Pb3Ge5 [Amm2], biaxially strained by +2.25% in the (010) plane, cell otherwise fixed
functional: r2SCAN meta-GGA
DOS near EF (about ±0.2 eV): 0.205 states/eV per atom
E(ε) − E(0): 9.584 meV atom⁻¹
average in-plane stress (tensile positive): 2.114 GPa

WTlOI2Br2 [C2/m]
functional: HISS
remark: doubtful: it includes the strain energy of another functional's geometry
alloy formation enthalpy from the C2/m parent compounds WTlOBr4 and WTlOI4: 2.128 meV atom⁻¹

Au4SrP2 [R-3m]
functional: rVV10
V/N: 21.0 Å3/atom

Ga2B2P3Sb [R3m], constrained to the Al2B2P3Sb lattice
functional: DFT (PBEsol)
calculated min. direct gap: 0.572 eV

NbTaSr2F14 [Pm], biaxially strained by +1.5% in the (001) plane, cell otherwise fixed
functional: r2SCAN meta-GGA
average nearest-neighbor distance ⟨dNN⟩: 2.017 Å
minimum first-shell distance around Ta: 1.918 Å
longest Ta–neighbour distance in the first coordination sphere: 2.016 Å

Mn2BaSbAs [I4mm]
functional: DFT (PBEsol)
remark: not the ground state
mass per unit volume: 6.902 g/cm³
average nearest-neighbor distance ⟨dNN⟩: 2.607 Å
a-axis length: 3.912 Å
c-axis lattice parameter: 13.96 Å
average Sb-site bond length (4 nearest neighbors): 2.569 Å

AuBa2P [R-3m]
functional: DFT (PBEsol)
remark: doubtful
average ε∞: 12.07
isotropic average of the lattice thermal conductivity tensor at 300 K: 1.187 W/(m K)
lattice thermal conductivity perpendicular to the c axis at 300 K: 1.264 W/(m K)
c-axis κ_lat at 300 K: 1.031 W/(m K)
average κL at 300 K (isotopically pure): 1.188 W/(m K)
directionally averaged long-wavelength refractive index: 3.475

C3BrN [P2_1/m]
functional: BEEF-vdW
lowest optical phonon frequency at Γ (imaginary shown as negative): 30.62 cm^-1